According to DFT (LDA), trigonal I6TiV (space group P-31m) (+1% strain along the [0001] axis, no transverse cell relaxation) has a computed band gap of 0.0 eV.